hydroxylated TiO₂ (anatase) (001), 4.7 terminal OH/nm^2, reaction OH* + H2O2 → OOH* + H2O (surface group's replacement), 1.28 nm² cell by r²SCAN+rVV10 → Bader charge on the reacting Ti atom in the transition state 2.32 e, Bader charge on the reacting H atom in the transition state 0.64 e